DFT results

| Compound | System | Method | Remark | Result |
|---|---|---|---|---|
| atomic Rh adsorbed on Si-terminated MnP-type RhSi(011) (axes b < a < c) precovered with 15.2 Si per nm² | 1.58 nm² cell | optB88-vdW//rev-vdW-DF2 | the same calculation in rev-vdW-DF2 missed its lab check on clean surfaces | formation energy relative to Rh(s) -0.53 eV; adsorption energy difference from the bare surface (positive if weaker) -1.18 eV |
| CH$_{3}$N(CH$_{3}$)CH$_{2}$CH$_{2}$N adsorbed on CoSi$_{2}$(110) exposing both Co and Si atoms | - | optB88-vdW//rev-vdW-DF2 | the same calculation in rev-vdW-DF2 missed its lab check | E$_{f}$ [CH$_{4}$(g)/NH$_{3}$(g)/H$_{2}$(g) reference] 2.16 eV |
| interstitial Ga near the a-SiO$_{2}$/a-InGaZnO$_{4}$ interface (model 2) | 7.0 Å into the amorphous InGaZnO4 from interface 2, bonded to 4 O at charge +3, Fermi level at the VBM of amorphous InGaZnO4, against α-Ga | DFT-r2SCAN | one site in one model; includes a wider rearrangement of the stack; the defect moves or rebonds away from this site; not converged with the cell's size; not checked against measurements | E^f (q = +3) -5.12 eV |
| H interstitial close to the Ge(111)/GeO$_{2}$ interface | 5.8 Å into the amorphous GeO2 from interface 1, bonded to 1 O at charge +1, bonded to 1 O at charge -1, Fermi level at the VBM of Ge, against H2 molecules | DFT-HSE06 | one site in one model; the H stays a proton, with its electrons on the stack's own atoms; not checked against measurements | E^f (q = 0) 1.14 eV |
| Sn_In near the a-HfO$_{2}$/a-In$_{3}$GaZn$_{2}$O$_{8}$ interface | 6.3 Å into the amorphous In3GaZn2O8 from interface 2, at a site bonded to 5 O, Fermi level at the VBM of amorphous In3GaZn2O8, against grey Sn and tetragonal In | DFT-HSE06 | one site in one model; a hybrid's energy for a metal is a doubtful reference; not checked against measurements | E^f (q = +1) -2.10 eV |
| SiH3SiH2SiH2 adsorbed on Si-terminated tetragonal MoSi2(112) precovered with 8.1 Cl per nm² | 1.24 nm² cell | RPBE//rev-vdW-DF2 | the same calculation in rev-vdW-DF2 missed its lab check on clean surfaces; the surface itself rearranges; the layer rearranges into a higher form than its reference, and a lower one may exist; the layer has a lower arrangement that the search missed; may include a further rebuilding of the surface | formation energy w.r.t. SiH$_{4}$(g) + H$_{2}$(g) 1.69 eV; adsorption energy difference from the bare surface (positive if weaker) 1.88 eV |
| SiH3SiH2 adsorbed on Ni-terminated δ-Ni2Si(100) (axes b < a < c) precovered with 2.9 PF3 per nm² | 1.05 nm² cell | optB88-vdW//rev-vdW-DF2 | the same calculation in rev-vdW-DF2 missed its lab check on clean surfaces; the layer rearranges into a higher form than its reference, and a lower one may exist | formation energy w.r.t. SiH$_{4}$(g) + H$_{2}$(g) -2.28 eV |
| O vacancy near the interface in HfO$_{2}$/SiO$_{2}$/Si(001) | 0.8 Å into the amorphous SiO2 from interface 3, the second interface of SiO2 with HfO2, at a site bonded to 2 Hf + 1 Si, Fermi level at the VBM of Si, against O2 molecules | DFT-HSE06 | one site in one model; not checked against measurements | E^f (q = +1) 5.98 eV |
| I-precovered Mo(110) (5.3 I per nm²) with adsorbed HCO | 1.12 nm² cell | rev-vdW-DF2 | this method missed its lab check on clean surfaces | E$_{f}$ [CH$_{4}$(g)/H$_{2}$O(g)/H$_{2}$(g) reference] 0.86 eV; adsorption energy difference from the bare surface (positive if weaker) 0.67 eV |
| CHCHNCH(ads) on NiAl(100) with Al termination | - | r2SCAN+rVV10//rev-vdW-DF2 | the same calculation in rev-vdW-DF2 missed its lab check | E$_{f}$ [CH$_{4}$(g)/NH$_{3}$(g)/H$_{2}$(g) reference] 3.21 eV |
| a Mo vacancy near the interface of amorphous SiO2 on monolayer MoS2 | 3.1 Å into the monolayer MoS2 from interface 2, at a site bonded to 6 S, Fermi level at the VBM of monolayer MoS2, against bcc Mo | r2SCAN+rVV10 | one site in one model; the carrier is trapped on other atoms nearby; not checked against measurements | E^f (q = -1) 8.23 eV |
| Si vacancy near the SiO$_{2}$/4H-SiC(11$\bar{2}$0) interface | 5.3 Å into the 4H-SiC from interface 1, at a site bonded to 4 C, Fermi level at the VBM of 4H-SiC, against Si | HISS | one site in one model; the defect moves or rebonds away from this site; not checked against measurements | E^f (q = +2) 4.28 eV; E^f (q = +1) 5.72 eV; E^f (q = 0) 8.11 eV |
| V_O defect in the vicinity of the interface between Al$_{2}$O$_{3}$ and the As-terminated (001) surface of In$_{0.5}$Ga$_{0.5}$As | 1.3 Å into the amorphous Al2O3 from interface 2, the lower As-terminated (001) face of In0.5Ga0.5As against Al2O3, at a site bonded to 3 Al, Fermi level at the VBM of In0.5Ga0.5As, against O2 molecules | DFT-r2SCAN | one site in one model; includes a wider rearrangement of the stack; not converged with the cell's size; a lower structure may be missing; not checked against measurements | E^f (q = +2) 5.38 eV |
| CH$_{2}$(ads) on CO-precovered Rh(111) with a CO areal density of 9.9 × 10^14 cm⁻² | 1.01 nm² cell | r2SCAN+rVV10//rev-vdW-DF2 | the same calculation in rev-vdW-DF2 missed its lab check on clean surfaces; the slab's lower magnetic state isn't used | formation energy w.r.t. CH$_{4}$(g) + H$_{2}$(g) 1.06 eV; adsorption energy difference from the bare surface (positive if weaker) 0.45 eV |
| interstitial O in amorphous In-Ga-Zn-O with an In:Ga:Zn atomic ratio of 1:1:4 | mean over 4 sites with 1 In + 2 Zn around the defect's anion, Fermi level at the conduction band minimum, against ½O2 | DFT-HSE06 | a learned potential made the glass; not checked against measurements, and a related check on crystals missed | defect formation energy E^f[X^q] for q = -2 -1.04 eV |
| O/WSi$_{2}$(112) (tetragonal, Si termination, F precoverage 9.6 nm⁻²) | 1.24 nm² cell | RPBE//rev-vdW-DF2 | the same calculation in rev-vdW-DF2 missed its lab check on clean surfaces; the surface itself rearranges; may include a further rebuilding of the surface | formation energy w.r.t. H$_{2}$O(g) + H$_{2}$(g) -0.85 eV; adsorption energy difference from the bare surface (positive if weaker) -0.30 eV |